{"compound": "HfPd5In4", "space_group": "P4/mmm", "system": "neutral In vacancy (next to 6 In and 8 Pd), 40-atom cell, from the pure elements", "method": "r2SCAN+SOC", "remark": "doubtful: it includes the strain energy of another functional's geometry", "defect formation enthalpy ΔHf [eV]": 1.58}
{"compound": "Hf2Au2In", "space_group": "#136", "method": "PET-OMat-S (machine-learned potential)", "polycrystalline shear modulus in the Voigt-Reuss-Hill approximation [GPa]": 54.07, "aggregate Young's modulus Y (VRH) [GPa]": 142.3, "c11 [GPa]": 175.4, "c12 [GPa]": 110.7, "c13 [GPa]": 95.12, "c33 [GPa]": 210.8}